Computed values

Formula	Symmetry	Case	Method	Remark	Surface energy [J/m2]
Na1 O3 Pa1	R3c	(01$\bar{1}$2) slab	r2SCAN+rVV10	-	1.18
H1 Li4 N1	I4$_1$/a	(101) slab	DFT-r2SCAN	-	0.71
CsSnTe2	P4/nmm	(101) surface	r2SCAN+rVV10	perhaps lowered by a distortion	0.14
Cu4 Li6 Mg1 S20 Si5 Zn4	I$\bar{4}$	(121) slab	DFT-r2SCAN	may be polar	0.63
CaF2-type NiSi$_2$	-	(111) slab, NM calculation	DFT-PBEsol	-	1.23
Mn1 Si3 Ta4	I4/mcm	(001) slab	DFT-r2SCAN	-	2.82
Hf1 O8 Sc1 Si1 V1	I$\bar{4}$m2	(310) slab	DFT-r2SCAN	may be polar	1.14
Cr2 F13 K3 V2	I4/mmm	(110) slab	DFT-r2SCAN	-	0.41
In4 Pt2 Sc5	Pbam	(320) slab	DFT-r2SCAN	-	1.43
cubic perovskite RbPaO$_3$	-	(310) slab	r2SCAN+rVV10	-	1.21
F4 H2 Sr1	Fddd	(120) slab	DFT-r2SCAN	-	0.36
bytízite (Cu$_3$SbSe$_3$)	-	(230) slab	r2SCAN+rVV10	-	0.46
As1 Pb2 Sb1 Sr1	R3m	(0001) slab	r2SCAN+rVV10	-	0.27
Pt7Ge	I-42m	(301) surface	DFT-r2SCAN	-	1.57
LiPb3SiSe4Cl3	P63	(21-31) surface	DFT-r2SCAN	-	0.27
B1 Cd4 H4 I7	P3m1	(21$\bar{3}$0) slab	r2SCAN+rVV10	-	0.24
Bi2 Hg1 Sn1	Pmmn	(011) slab	r2SCAN+rVV10	-	0.51
O8 Sn6 Ti1	I$\bar{4}$	(213) slab	r2SCAN+rVV10	-	0.59
Al1 Na1 Te4 Zn2	I$\bar{4}$	(102) slab	DFT-r2SCAN	-	0.26
Hf1 O5 Sc2	C2/c	(31$\bar{4}$) slab	DFT-r2SCAN	-	1.34
GdAl	Pbcm	(100) surface	DFT-r2SCAN	-	1.19
Ir7 Ni2 Rh3 Ta4	P$\bar{4}$m2	(001) slab, NM calculation	DFT-r2SCAN	-	3.18
Hf2 Os10 Sc5 Ta3	I4/mmm	(100) slab	DFT-PBEsol	-	2.86
C15 ScCo$_2$	-	(100) slab	DFT-r2SCAN	-	2.12